At the DFT (r2SCAN) level, S at the Σ3 (112)[1-10] symmetric tilt grain boundary in fcc Ir (substituting for Ir 1.2 Å from the boundary plane, one solute atom per 0.72 nm²) (remark: this method missed its lab check) shows an energy change on moving the solute from a substitutional site in bulk Ir to the segregation site of -0.72 eV.